Simulation summary

DFT-r2SCAN run on rhombohedral YBi₃O₆ (#148) finished: C15 = -4.5 GPa
r²SCAN+rVV10 run on monoclinic Y₆As₂TeSe₃ (#12) finished: C46 = -12.1 GPa